Calculated properties

When the intermediate in the aqueous oxidation of the Ga-As bond of Ga(OH)2(H2O)-AsH2 (a cluster model of GaAs) by H2O2 (no further explicit waters, etchant at 1 mol/L, multistep oxidation; at this point: with the bond whole and a new group other than water on the metal) is calculated with B3LYP-D4/C-PCM, the Ga-As distance (bond to the leaving group) is 2.424 Å.